At the HSE06 level, C6H7NO5 (space group P-1) shows a theoretical least direct gap of 4.25 eV and a theoretical band gap with spin-orbit coupling of 4.23 eV.
According to HSE06, Gd3FeO6 (space group Cmc21) has a theoretical least direct gap of 4.45 eV.
According to r2SCAN+rVV10, Rb2LaDySe4 (space group P2/m) (remark: 4f levels left out) has a theoretical least direct gap of 2.38 eV.
According to HSE06, MnS (space group Amm2) has a theoretical least direct gap of 2.49 eV.
According to HSE06, Ba2CaOs3O12 (space group C2) has a theoretical least direct gap of 1.45 eV.
According to r2SCAN+U+rVV10, NaInTiCl6 (space group P312) has a theoretical least direct gap of 0.95 eV.
According to HSE06, BaNiF6 (space group R-3m) has a theoretical least direct gap of 4.36 eV and a theoretical band gap with spin-orbit coupling of 4.31 eV.
According to HSE06, CsSF5 (space group P21/m) has a theoretical least direct gap of 6.76 eV and a theoretical band gap with spin-orbit coupling of 6.70 eV.
According to HSE06, Cr2S2IBr (space group Pmm2) has a theoretical least direct gap of 1.55 eV and a theoretical band gap with spin-orbit coupling of 1.42 eV.
According to HSE06, Sr2(OH)2IBr (space group Cm) has a theoretical least direct gap of 5.11 eV, a theoretical band gap with spin-orbit coupling of 4.94 eV and a theoretical least direct gap with spin-orbit coupling of 4.94 eV.
At the HSE06 level, CsUSe3 (space group Pm-3m) shows a theoretical least direct gap of 1.07 eV.
At the HSE06 level, Rb2NpS4 (space group I4/mmm) shows a theoretical least direct gap of 1.09 eV.
At the HSE06 level, alpha-CaCr2O4 shows a theoretical least direct gap of 4.78 eV.
According to HSE06, SrAl2SnS6 (space group C2/c) has a theoretical least direct gap of 1.72 eV, a theoretical band gap with spin-orbit coupling of 1.69 eV and a theoretical least direct gap with spin-orbit coupling of 1.70 eV.
At the HSE06 level, Zn2PaI8 (space group C2/m) shows a theoretical least direct gap of 3.18 eV.
According to r2SCAN+rVV10, K3Ce2InS6 (space group C2/m) has a theoretical least direct gap of 0.39 eV.
According to HSE06, vendidaite (Al2(SO4)(OH)3Cl·6H2O) has a theoretical least direct gap of 7.35 eV and a theoretical band gap with spin-orbit coupling of 7.35 eV.
At the HSE06 level, C12H15ClN2OS (space group P-1) shows a theoretical least direct gap of 4.39 eV and a theoretical band gap with spin-orbit coupling of 4.36 eV.
According to HSE06, BaMgSe2 (space group Cmcm) has a theoretical least direct gap of 2.97 eV and a theoretical band gap with spin-orbit coupling of 2.72 eV.
According to r2SCAN, YVO4 (space group Cmcm) has a theoretical least direct gap of 3.71 eV. Measurements on YVO4 (I41/amd) find a band gap of 3.7 eV (phosphor host, Eu activated).
According to GW (G0W0@r2SCAN), Bi3O2Se3 (space group I4/mmm) has a theoretical least direct gap of 1.04 eV, a quasiparticle weight at valence top of 0.76, a quasiparticle weight at conduction bottom of 0.78, a theoretical band gap with spin-orbit coupling of 0.56 eV and a theoretical least direct gap with spin-orbit coupling of 0.56 eV.
According to GW (G0W0@r2SCAN), Sc2Zr8O19 (space group P-4m2) has a theoretical least direct gap of 4.84 eV, a quasiparticle weight at valence top of 0.77, a quasiparticle weight at conduction bottom of 0.81, a theoretical band gap with spin-orbit coupling of 4.73 eV and a theoretical least direct gap with spin-orbit coupling of 4.84 eV.
At the HSE06 level, In2TeSe2 (space group C2/m) shows a theoretical least direct gap of 0.92 eV, a theoretical band gap with spin-orbit coupling of 0.90 eV and a theoretical least direct gap with spin-orbit coupling of 0.90 eV.
According to HSE06, KAgTeF6 (space group P3) has a theoretical least direct gap of 5.41 eV, a theoretical band gap with spin-orbit coupling of 5.10 eV and a theoretical least direct gap with spin-orbit coupling of 5.26 eV.